r2SCAN+D3(BJ) gives ZrTiS2Se2 [P2/m] a lattice constant a of 5.962 Å, a lattice constant b of 3.595 Å, a lattice constant c of 6.242 Å, a density of 4.483 g/cm³, a mean distance to the nearest neighbour of 2.507 Å and a mean distance from Zr to its 6 nearest neighbours of 2.623 Å.
DFT (r2SCAN) gives Sc4Ge2O [I4/mmm] a lattice constant a of 4.150 Å, a lattice constant c of 14.71 Å, a density of 4.471 g/cm³, a mean distance to the nearest neighbour of 2.407 Å and a shortest distance between two atoms of 2.075 Å.
DFT (r2SCAN) predicts that an arsenic-for-silicon substitution (As_Si) (site 2 of 3) in GeSi6 [I4_1/amd] (4.17% As) has a lattice constant a of 3.872 Å, a lattice constant c of 38.33 Å, a mean distance from the doped site to its 4 nearest neighbours of 2.435 Å and a change in volume per atom of 0.190 %.
DFT (r2SCAN) predicts that an oxygen-for-fluorine substitution (O_F) (6-fold site) in Cs2NaAuF6 [I4/mmm] (1 in 18) has a lattice constant a of 6.061 Å, a lattice constant c of 9.903 Å, a mean distance from the doped site to its nearest neighbour of 1.881 Å and a change in volume per atom of 0.150 %.
hybrid DFT (HSE06) predicts that Ag2CdSnS2Se2 [P1] has a lattice constant a of 5.871 Å, a lattice constant b of 5.886 Å, a lattice constant c of 7.378 Å, a density of 5.256 g/cm³, a mean distance to the nearest neighbour of 2.503 Å and a mean distance from Cd to its 4 nearest neighbours of 2.626 Å.
DFT (r2SCAN) predicts that Y2PtPd3In2 [P3m1] has a lattice constant a of 4.569 Å and a lattice constant c of 8.960 Å.
DFT (r2SCAN) predicts that Ta12Ag2Ir13 [Fmm2] (middle pair) has a lattice constant a of 11.89 Å, a lattice constant b of 12.12 Å, a lattice constant c of 11.96 Å and a shortest distance between the two Ag atoms of 4.007 Å.
DFT (r2SCAN) predicts that a chromium-for-magnesium substitution (Cr_Mg) in B3 magnesium selenide (6.25% Cr) has a lattice constant a of 5.942 Å, a mean distance from the doped site to its 4 nearest neighbours of 2.546 Å and a change in volume per atom of -0.245 %.
DFT-PBEsol predicts that a (110) film of TiV2 (about 9 Å thick) has a lattice constant a of 4.296 Å, a lattice constant b of 9.219 Å, a mean distance to the nearest neighbour of 2.434 Å and a height between the outermost atoms of 6.350 Å.
hybrid DFT (HSE06) gives Na5HCl4 [I4/mmm] a lattice constant a of 3.945 Å, a lattice constant c of 27.53 Å, a density of 1.998 g/cm³, a mean distance to the nearest neighbour of 2.668 Å and a shortest distance between two atoms of 2.515 Å.
DFT (r2SCAN) gives NiGeP3 [Cc] a lattice constant a of 5.279 Å, a lattice constant b of 10.64 Å and a lattice constant c of 6.134 Å.
DFT (r2SCAN) predicts that MgHg4S4Se [Imm2] has a lattice constant a of 4.204 Å, a lattice constant b of 4.205 Å, a lattice constant c of 29.46 Å, a density of 6.593 g/cm³, a mean distance to the nearest neighbour of 2.548 Å and a mean distance from Mg to its 4 nearest neighbours of 2.460 Å.
DFT (r2SCAN) gives Ti4SiC2S [P-6m2] a lattice constant a of 3.128 Å and a lattice constant c of 11.99 Å.
DFT (r2SCAN) predicts that a copper-for-aluminum substitution (Cu_Al) (next to 1 C and 3 N) in Al8C3N4 [R-3m] (1 in 24) has a lattice constant a of 3.224 Å, a lattice constant c of 55.36 Å, a mean distance from the doped site to its 4 nearest neighbours of 2.085 Å and a change in volume per atom of 0.676 %.
DFT (r2SCAN) gives LiHf2N3 [C2/m] a lattice constant a of 5.552 Å, a lattice constant b of 3.206 Å, a lattice constant c of 7.715 Å, a density of 9.816 g/cm³, a mean distance to the nearest neighbour of 2.177 Å and a mean distance from Hf to its 6 nearest neighbours of 2.213 Å.
DFT (r2SCAN) gives TiCo2NiSi2 [Pmn2_1] a lattice constant a of 3.612 Å, a lattice constant b of 5.813 Å and a lattice constant c of 6.781 Å.
DFT (r2SCAN) predicts that MgScPd4Sn2 [R-3m] has a lattice constant a of 4.592 Å, a lattice constant c of 22.51 Å, a density of 8.875 g/cm³, a mean distance to the nearest neighbour of 2.801 Å and a shortest distance between two atoms of 2.794 Å.
DFT (r2SCAN) predicts that Pt3Pd2Zn4 [P-3m1] has a lattice constant a of 4.283 Å and a lattice constant c of 8.067 Å.
DFT (r2SCAN) predicts that a tin-for-antimony substitution (Sn_Sb) (5-fold site) in La2PtNi4Sb3 [C222] (1 in 9) has a lattice constant a of 6.188 Å, a lattice constant b of 6.180 Å, a lattice constant c of 10.17 Å, a mean distance from the doped site to its 5 nearest neighbours of 2.580 Å and a change in volume per atom of 0.066 %.
DFT (r2SCAN) predicts that a cadmium-for-indium substitution (Cd_In) in Yb2InGe2 [P4/mbm] (1 in 6) has a lattice constant a of 7.276 Å, a lattice constant c of 4.269 Å, a mean distance from the doped site to its 4 nearest neighbours of 2.867 Å and a change in volume per atom of -0.092 %.
DFT-PBEsol predicts that a (100) film of La2ScGe2 (about 8 Å thick (on the ordered crystal's own axes)) has a lattice constant a of 4.518 Å, a lattice constant b of 7.465 Å, a mean distance to the nearest neighbour of 2.826 Å and a height between the outermost atoms of 6.342 Å.
DFT (r2SCAN) gives MgZn3SeTe3 [Cm] a lattice constant a of 15.93 Å, a lattice constant b of 4.293 Å and a lattice constant c of 7.447 Å.
DFT (r2SCAN) predicts that a tin-for-bismuth substitution (Sn_Bi) in LuBi2O4At [P4/mmm] (1 in 8) has a lattice constant a of 3.882 Å, a lattice constant c of 9.825 Å, a mean distance from the doped site to its 4 nearest neighbours of 2.154 Å and a change in volume per atom of -0.629 %.
DFT (r2SCAN) predicts that a zinc-for-aluminum substitution (Zn_Al) in La2PtAl3 [R-3m] (1 in 12) has a lattice constant a of 5.646 Å, a lattice constant c of 13.73 Å, a mean distance from the doped site to its 6 nearest neighbours of 2.830 Å and a change in volume per atom of -0.407 %.
DFT (r2SCAN) gives Cu substituting for Be in BeZn2S3 [Imm2] (1 in 5) a lattice constant a of 3.716 Å, a lattice constant b of 11.15 Å, a lattice constant c of 5.196 Å, a mean distance from the doped site to its 4 nearest neighbours of 2.281 Å and a change in volume per atom of 1.323 %.
DFT (r2SCAN) gives CrPt3 [I4/mmm] a lattice constant a of 3.881 Å and a lattice constant c of 7.872 Å.
DFT (r2SCAN) gives a tantalum-for-lanthanum substitution (Ta_La) in delafossite LaCuO2 [R-3m] (1 in 8) a lattice constant a of 3.800 Å, a lattice constant c of 16.61 Å, a mean distance from the doped site to its 6 nearest neighbours of 2.059 Å and a change in volume per atom of -4.342 %.
DFT-PBEsol predicts that BaFeN3 [P-1] has a lattice constant a of 4.456 Å, a lattice constant b of 6.007 Å and a lattice constant c of 7.366 Å.
DFT (r2SCAN) gives an oxygen-for-carbon substitution (O_C) (site 2 of 8) in TaNbC2 [R3m] (12.5% O) a lattice constant a of 3.155 Å, a lattice constant c of 62.71 Å, a mean distance from the doped site to its 6 nearest neighbours of 2.389 Å and a change in volume per atom of 0.750 %.
DFT (r2SCAN) gives WMoSn [I4/mmm] a lattice constant a of 3.196 Å and a lattice constant c of 21.98 Å.
DFT (r2SCAN) gives a silicon-for-germanium substitution (Si_Ge) in magnesium germanium arsenide [I-42d] (1 in 8) a lattice constant a of 5.955 Å, a lattice constant c of 11.04 Å, a mean distance from the doped site to its 4 nearest neighbours of 2.364 Å and a change in volume per atom of -0.660 %.
DFT-PBEsol gives C substituting for N (next to 6 Al) in YSc2Al3N6 [P-3m1] (1 in 24) a lattice constant a of 3.083 Å, a lattice constant c of 15.02 Å, a mean distance from the doped site to its 6 nearest neighbours of 2.131 Å and a change in volume per atom of 0.619 %.